Calculated properties

Task: estimate the r2SCAN+rVV10 result for B3 (zinc blende) AlN containing 6.25 at.% substitutional Mg (cation-site basis) and 2.08% compensating V_N (N-site basis) (relaxed lattice parameters and positions (zero stress), one Al45Mg3N47 SQS, no configurational averaging).
Answer: mean Bader charge on Al atoms 2.49 e, mean Bader charge on Mg atoms 1.66 e and mean Bader charge on N atoms -2.49 e

Task: estimate the r2SCAN+rVV10 result for B3-type AlN with cation-site occupancies of 12.5% Mg and 12.5% Ge (relaxed lattice parameters and positions (zero stress), one Al36Mg6Ge6N48 SQS, no configurational averaging).
Answer: mean Bader charge on Al atoms 2.49 e, mean Bader charge on Ge atoms 2.04 e, mean Bader charge on Mg atoms 1.69 e and mean Bader charge on N atoms -2.33 e

Q: What does r2SCAN+rVV10 give for antipolar orthorhombic (Pbca) Hf0.5Zr0.5O2 doped with 12.5 cat.% Al, charge-compensated by oxygen vacancies on 3.12% of the O sites (coherent with the (111) plane of the polar phase at -2% biaxial strain, in its own most stable orientation, one SQS supercell (Hf14Zr14Al4O62))?
A: The mean Bader charge on Al atoms is 2.60 e, the mean Bader charge on Hf atoms is 2.71 e, the mean Bader charge on Zr atoms is 2.68 e and the mean Bader charge on O atoms is -1.39 e.

Task: estimate the r2SCAN+rVV10 result for FE o-phase ZrO2 (Pca2_1) containing clusters of adjacent substitutional Al atoms (12.5% of cations) and compensating O vacancies (3.12% of O sites) (Zr28Al4O62 periodic cell, no epitaxial constraint, relaxed lattice).
Answer: mean Bader charge on Al atoms 2.59 e, mean Bader charge on Zr atoms 2.68 e and mean Bader charge on O atoms -1.38 e

Task: estimate the r2SCAN+rVV10 result for zinc-blende Al0.75Sc0.25N co-doped with 8.33% Ti on the cation sublattice and 8.33% C on the anion sublattice (relaxed lattice parameters and positions (zero stress), one Al32Sc12Ti4C4N44 SQS, no configurational averaging).
Answer: mean Bader charge on Al atoms 2.48 e, mean Bader charge on Sc atoms 1.86 e, mean Bader charge on Ti atoms 1.91 e, mean Bader charge on N atoms -2.26 e and mean Bader charge on C atoms -2.40 e